Calculated properties

Q: What does PBEsol against the same structure give for cotunnite-type calcium fluoride (compare: structure)?
A: The energy in PBEsol above the lower structure in its try's report is 42 meV per atom.